DFT results

formula & space group & case & functional & remark & result & measured \\
\hline
Ba$_5$Mg intermetallic & #123 & (110) facet, 12.3 Å slab & HSE06 hybrid DFT & - & average DOS within approximately ±0.2 eV of the Fermi level 1.193 states/eV per atom & - \\
Co$_2$AgAl intermetallic & #187 & Zn-on-Ag substitution, 1/9 substitution & GGA-PBEsol & - & ΔE$_{sub}$ -0.89 eV & - \\
MnAu$_2$Al intermetallic & #194 & neutral Al-on-Mn antisite, supercell size: 32 atoms & PBEsol+DMFT & - & long-time d-shell moment in the paramagnet (maximum over sites) 3.924 μ_B; largest instantaneous d-electron local moment 3.999 μ_B & - \\
L12 Fe$_3$Ga & - & Li-on-Fe substitution, 1/24 substitution & HSE06 hybrid DFT & - & average DOS within approximately ±0.4 eV of the Fermi level 0.353 states/eV per atom; spin polarization near the Fermi level -34.94 %; total spin magnetic moment of the cell 60.58 μ_B; largest local magnetic moment (spin contribution) 2.893 μ_B & - \\
Ru$_4$FeGa$_5$ intermetallic & #123 & (110) facet, 4.2 Å slab & HSE06 hybrid DFT & doubtful: it includes the strain energy of another functional's geometry & E$_{surf}$ 1.69 J/m^2 & - \\
VP$_2$O$_7$ & #1 & neutral O monovacancy (site 2 of 4), supercell size: 40 atoms & HSE06 hybrid DFT & - & theoretical widest DOS gap near the Fermi level E$_F$ 3.781 eV; theoretical energy separation between the highest filled and lowest empty states 3.781 eV; total spin magnetic moment of the cell 4 μ_B; largest local magnetic moment (spin contribution) 0.785 μ_B & - \\
Hf$_4$Zr$_3$C$_2$N$_5$ & #107 & O-on-C substitution (next to 6 Hf), 25% O doping & r2SCAN meta-GGA & - & average DOS within approximately ±0.4 eV of the Fermi level 0.288 states/eV per atom & - \\
rubidium palladium hydride Rb$_2$PdH$_4$ & #136 & - & r2SCAN meta-GGA & - & Hill shear modulus 6.62 GPa; isotropic Young's modulus in the Voigt–Reuss–Hill (VRH) scheme 17.26 GPa; C$_{11}$ 25.33 GPa; C$_{12}$ 11.06 GPa; C$_{13}$ 9.53 GPa; C$_{33}$ 21.54 GPa & - \\
ordered In$_{0.5}$Ga$_{0.5}$P$_{0.5}$As$_{0.5}$(010) & #25 & 14.2 Å slab & PET-OMAD-S (machine-learned potential) & - & E$_{surf}$ 0.65 J/m^2 & - \\
Rh$_2$Co$_5$RuNi$_4$ intermetallic & #8 & - & HSEsol & - & magnetization M 1.44 Bohr magnetons per atom & - \\
ordered Hg$_{0.25}$Zn$_{0.75}$S$_{0.625}$Se$_{0.375}$ & #156 & P-on-S substitution (site 4 of 5), 1/15 substitution & PET-OMat-S (machine-learned potential) & - & ΔE$_{sub}$ 1.81 eV & - \\
Ba$_3$CaGa$_3$ intermetallic & #194 & neutral Ca monovacancy, 42-atom supercell, referenced to the pure elements & MACE-MPA-0 (machine-learned potential) & - & E$_f$ 0.31 eV & - \\
AgCuAsO$_4$ & #82 & neutral Li interstitial, supercell size: 28 atoms & B3LYP & - & theoretical energy separation between the highest filled and lowest empty states 0.000 eV; total spin magnetic moment of the cell 3 μ_B; largest local magnetic moment (spin contribution) 0.553 μ_B & - \\
Ca3SiO & Imma & Br substituting for Si, 1 in 6 & MS0 & doubtful: it includes the strain energy of another functional's geometry & ΔE$_{sub}$ 1.20 eV & - \\
SnGe2Se2Te & Cmc21 & (110) surface, 17.1 Å film & HSEsol & - & theoretical band gap 1.14 eV & - \\
Ca3NTe & Pm-3m & neutral N interstitial, 40-atom cell, from the pure elements & MACE-MPA-0 (machine-learned potential) & - & E$_f$ -0.11 eV & - \\
Zr4ZnInC2 & P-6m2 & Ga substituting for Zn, 1 in 4 & r²SCAN+SOC & - & ΔE$_{sub}$ -1.00 eV & - \\
half-Heusler YbPdBi & - & - & r2SCAN meta-GGA & - & lattice parameter a 6.703 angstrom; ρ$_{calc}$ 10.77 g cm⁻³; mean NN distance 2.902 angstrom; minimum distance between any two atoms 2.902 angstrom & a = 6.59 Å (MgAgAs type) \\
TiAl$_5$ intermetallic & #12 & (010) facet, 12.8 Å slab & vdW-DF-cx & doubtful: it includes the strain energy of another functional's geometry & E$_{surf}$ 1.10 J/m^2 & - \\
Zr2AuAl3 & R-3m & neutral Au vacancy, 48-atom cell & r2SCAN meta-GGA & - & average DOS within approximately ±0.4 eV of the Fermi level 0.724 states/eV per atom & - \\
ordered Hg$_{0.5}$Zn$_{0.5}$S$_{0.5}$Te$_{0.5}$ & #8 & - & GGA-PBEsol & - & highest Γ-point phonon frequency of the simulation cell 254.9 1/cm & - \\
germanium telluride & #166 & 2D sheet, 3L & HSE06 hybrid DFT & - & CBM depth below vacuum 3.91 eV & GeTe (R3m): electron affinity = 4.2 eV (2e+20 carriers per cm³, from Al-Al2O3-GeTe junction, tunnelling) \\
Zr$_5$ZnSn$_3$ intermetallic & #193 & Ga-on-Zn substitution, 1/4 substitution & HSE06 hybrid DFT & - & average DOS within approximately ±0.4 eV of the Fermi level 0.543 states/eV per atom & - \\
niobium nitride Nb$_3$N$_2$ & #167 & - & PET-MAD-S 1.6 (machine-learned potential) & - & lowest zone-centre optic mode frequency (negative when imaginary) 153.3 1/cm & - \\
cadmium hafnium fluoride CdHfF$_6$ & #225 & (001) facet, 8.4 Å slab & rev-vdW-DF2 & - & ionization energy 10.07 eV & - \\
potassium mercury chloride K$_2$HgCl$_4$ & #12 & (010) facet, 6.2 Å slab & GGA-PBEsol & - & E$_{surf}$ 0.19 J/m^2 & - \\
Zr$_2$PdNiCu$_2$Ga$_2$ & #115 & Al-on-Ga substitution, 1/8 substitution & r2SCAN meta-GGA & - & average DOS within approximately ±0.4 eV of the Fermi level 0.395 states/eV per atom & - \\
BaCaCdPAs & #36 & - & r2SCAN meta-GGA & - & Debye temperature from elastic constants 270.5 K & - \\
LaCo$_2$SiP & #107 & neutral Si monovacancy, supercell size: 25 atoms & GGA-PBEsol & - & average DOS within approximately ±0.4 eV of the Fermi level 0.806 states/eV per atom; spin polarization near the Fermi level 9.61 %; total spin magnetic moment of the cell 2.963 μ_B; largest local magnetic moment (spin contribution) 0.424 μ_B & - \\
cobalt silicide Co$_3$Si & #140 & (101) facet, 6.0 Å slab & HSEsol & - & magnetization M 1.31 Bohr magnetons per atom & - \\
Ca$_4$MgAg intermetallic & #123 & - & GGA-PBEsol & - & average DOS within approximately ±0.4 eV of the Fermi level 0.903 states/eV per atom & - \\
V$_5$Cr intermetallic & #65 & (100) facet, 8.3 Å slab & HSE06 hybrid DFT & - & theoretical band gap 0.00 eV & - \\